{"formula": "Ni2RuIr2", "sg": "Immm, No. 71", "xc": "DFT-r2SCAN", "V_zz(Ir) [×10²¹ V/m²]": -6.27, "asymmetry parameter of the electric field gradient at Ir": 0.91, "Ir NQCC (absolute value) [MHz]": 124, "Ir NQR frequency ν_NQR (highest line) [MHz]": 69.9}
{"formula": "RbK4AuP2", "sg": "P63/mmc, No. 194", "xc": "r2SCAN+rVV10", "V_zz(Au) [×10²¹ V/m²]": -65.1, "asymmetry parameter of the electric field gradient at Au": 0.00}
{"formula": "HfTi4Ir", "sg": "C2/m", "xc": "DFT-r2SCAN", "V_zz(Hf) [×10²¹ V/m²]": 13.1, "asymmetry parameter of the electric field gradient at Hf": 0.53, "Hf NQCC (absolute value) [MHz]": 1064, "Hf NQR frequency ν_NQR (highest line) [MHz]": 221, "V_zz(Ir) [×10²¹ V/m²]": -7.09, "asymmetry parameter of the electric field gradient at Ir": 0.63}
{"formula": "La8RhIrPt2", "sg": "P2/m, No. 10", "xc": "DFT-r2SCAN", "V_zz(Ir) [×10²¹ V/m²]": 25.9, "asymmetry parameter of the electric field gradient at Ir": 0.71, "Ir NQCC (absolute value) [MHz]": 511, "Ir NQR frequency ν_NQR (highest line) [MHz]": 276}
{"formula": "Na4AuPu3S8", "sg": "C2/m, No. 12", "xc": "DFT-r2SCAN", "V_zz(Au) [×10²¹ V/m²]": 6.68, "asymmetry parameter of the electric field gradient at Au": 0.39, "Au NQCC (absolute value) [MHz]": 88.3, "Au NQR frequency ν_NQR (highest line) [MHz]": 45.3}
{"formula": "Nb3AuC", "sg": "Cmcm", "xc": "DFT-r2SCAN", "V_zz(Au) [×10²¹ V/m²]": 28.0, "asymmetry parameter of the electric field gradient at Au": 0.73, "Au NQCC (absolute value) [MHz]": 370, "Au NQR frequency ν_NQR (highest line) [MHz]": 201, "asymmetry parameter of the electric field gradient at C": 0.40}
{"formula": "Co2Ni3Pt3", "sg": "Pmmm, No. 47", "xc": "DFT-r2SCAN", "V_zz(Co) [×10²¹ V/m²]": -2.97, "asymmetry parameter of the electric field gradient at Co": 0.82, "Co NQCC (absolute value) [MHz]": 30.2, "Co NQR frequency ν_NQR (highest line) [MHz]": 6.01}
{"formula": "Cu5IrCl12", "sg": "C2/m, No. 12", "xc": "r2SCAN+U+rVV10", "V_zz(Ir) [×10²¹ V/m²]": 8.38, "asymmetry parameter of the electric field gradient at Ir": 0.23, "Ir NQCC (absolute value) [MHz]": 165, "Ir NQR frequency ν_NQR (highest line) [MHz]": 83.4}